AlLa3O (#221), nitrogen dopant on an oxygen site, 1 in 8
functional: OFR2
density of states within about 0.4 eV of the Fermi level: 0.637 states/eV per atom

CHfN3Zr3 (#99)
functional: HISS
density of states within about 0.4 eV of the Fermi level: 0.238 states/eV per atom

CaZn2GaSi (I-4m2), Au substituting for Ga, 1 in 5
functional: HSE06 hybrid DFT
density of states within about 0.4 eV of the Fermi level: 0.215 states/eV per atom

Ca3CrN3 (#63)
functional: HSE06 hybrid DFT
density of states within about 0.4 eV of the Fermi level: 0.002 states/eV per atom

BiIn2Sb3Te9 (P1), neutral Sb-on-In antisite (site 1 of 2), 30-atom cell
functional: DFT-LDA
density of states within about 0.4 eV of the Fermi level: 0.295 states/eV per atom

Ag2GaS3 (Cc)
functional: TM
density of states within about 0.4 eV of the Fermi level: 0.527 states/eV per atom

HfPdZn4 (#191), neutral nitrogen interstitial, 36-atom cell
functional: r2SCAN meta-GGA
density of states within about 0.4 eV of the Fermi level: 0.305 states/eV per atom

ordered Hf0.875Zr0.125Si (#8)
functional: optB88-vdW
density of states within about 0.4 eV of the Fermi level: 0.282 states/eV per atom